Computed values

[rev-vdW-DF2] silicon (001) (clean, 2x1 reconstruction), band of the Ge-B stretch of BH2 bonded to two Ge (mixed with the skeletal bend at GeH bonded to B, Ge and two Si; the higher in wavenumber of 2 such; one mode per cell) at the reacting site after the step BH3(g) → BH2* + H* (at the two atoms of one dimer (bare Ge and bare Ge)), simulation cell of 2.4 nm² (remark: the product may have lower forms): harmonic vibrational wavenumber ν̃ = 573 cm^-1
[rev-vdW-DF2] hydroxylated α-Al2O3(0001) with a bridging OH density of 15.3 nm⁻², band of the antisymmetric Hf-Cl stretch of Cl bonded to Hf (one mode per cell) at the reacting site after the step O-H* + HfCl4 → O-HfCl3* + HCl, simulation cell of 1.4 nm² (remark: such values missed their lab check in r2SCAN+rVV10; the product may have lower forms; less sure, as it couples to atoms that were held): harmonic vibrational wavenumber ν̃ = 300 cm^-1